Ta5GeB2 in I4/mcm, (001) surface; DFT-r2SCAN; surface energy σ 2.66 J m⁻²
CuFeO<sub>3</sub> in R-3, (01-12)-oriented surface; r2SCAN+U; surface energy σ 1.34 J m⁻²
KTa2Se4 in Pm, (110) surface; r2SCAN+rVV10; surface energy σ 0.36 J m⁻²
K2TeS2 in Cmc21, (111) surface; r2SCAN+rVV10; surface energy σ 0.35 J m⁻²
Ta<sub>5</sub>GaSn<sub>2</sub> in I4/mcm, (211)-oriented surface; DFT-r2SCAN; surface energy σ 2.08 J m⁻²
Sc<sub>2</sub>O in Fd-3m, (100)-oriented surface; DFT-r2SCAN; surface energy σ 1.11 J m⁻²
ScTiGe4 in Amm2, (115) surface; DFT-r2SCAN; surface energy σ 1.24 J m⁻²
BaLa2ZnO5 in I4/mcm, (213) surface; DFT-r2SCAN; surface energy σ 1.04 J m⁻²
YFe2Al10 in Cmcm, (010) surface; DFT-r2SCAN; surface energy σ 1.36 J m⁻²
Ba<sub>2</sub>YPaO<sub>6</sub> in Fm-3m, (100)-oriented surface; DFT-r2SCAN; surface energy σ 0.94 J m⁻²
Zr<sub>3</sub>Ga<sub>3</sub>C in Fd-3m, (211)-oriented surface; DFT-r2SCAN; surface energy σ 1.57 J m⁻²
Ni2CrO2(BO3) in Pbam, (201) surface; r2SCAN+U (remark: may be polar); surface energy σ 1.48 J m⁻²